{"compound": "monoclinic ordered Cs₀.₅Rb₀.₅HTe", "space_group": "#11", "system": "superlattice with a 2 + 2 repeat", "method": "DFT (LDA)", "mean electron mass [electron masses]": 0.30}